DFT results

| crystal | symmetry | case | theory | density of electronic states g(E) within roughly 0.2 eV on either side of the Fermi level [states/eV per atom] |
|---|---|---|---|---|
| Y₃Au₂ intermetallic | P4/mbm, #127 | (100) facet, 4.0 Å film | DFT (r2SCAN) | 1.019 |
| B2 TiRu | Pm3̄m, #221 | - | DFT (PBEsol) | 0.263 |